Computed values

Q: What does transition-state theory on r2SCAN+rVV10 with PBEsol's prefactor give for an isolated W adatom at a close-packed step edge of Nb(110) (remark: this method missed its lab check on barriers; the adatom is metastable, as it's lower once it enters or rearranges the surface; the program warned about an electronic state; the slab's magnetism may be an artefact; the prefactor is assumed, and may be tenfold off; only a scale, as the barrier is under 3 kT)?
A: The exchange rate per path for step descent at 25 °C is 9.5e+10 s⁻¹, the exchange rate per path for step descent at 100 °C is 1.6e+11 s⁻¹, the exchange rate per path for step descent at 250 °C is 3e+11 s⁻¹ and the exchange rate per path for step descent at 400 °C is 4.3e+11 s⁻¹.